BaSrAl2Ga2O8 (space group #147), +1% equibiaxial strain in (0001) by r2SCAN => softest optical mode frequency at q = 0 (negative if unstable) 63.62 cm⁻¹, ⟨ε_∞⟩ 3.071, polarization-averaged long-wavelength refractive index 1.752, refractive index difference n_e − n_o -0.050
Na2TlNbO4 (space group #121), -1% equibiaxial strain in (001) by r2SCAN => softest optical mode frequency at q = 0 (negative if unstable) 18.85 cm⁻¹, ⟨ε_∞⟩ 3.629, polarization-averaged long-wavelength refractive index 1.905, refractive index difference n_e − n_o -0.038
Sn2GeSe3 (space group #156), (11-20) biaxial strain, ε_∥ = +1.6%, ε_⊥ = 0 by PBEsol => softest optical mode frequency at q = 0 (negative if unstable) 18.57 cm⁻¹
CoPt2Pd2 (space group #107) by SevenNet-l3i5 (machine-learned potential) => softest optical mode frequency at q = 0 (negative if unstable) 57.73 cm⁻¹
ZrW2S2Se4 (space group #164) by r²SCAN+rVV10 => softest optical mode frequency at q = 0 (negative if unstable) 22.69 cm⁻¹
AlPO4 (space group #4), +2.4% equibiaxial strain in (001) by r2SCAN => softest optical mode frequency at q = 0 (negative if unstable) 14.22 cm⁻¹
CsAlSi (space group #194) by LDA => softest optical mode frequency at q = 0 (negative if unstable) 38.85 cm⁻¹
MgGa2GeO6 (space group #146), in the MgGa2SnO6 lattice by r²SCAN+D3(BJ) => softest optical mode frequency at q = 0 (negative if unstable) 150.0 cm⁻¹, ⟨ε_∞⟩ 3.900, polarization-averaged long-wavelength refractive index 1.975, refractive index difference n_e − n_o -0.033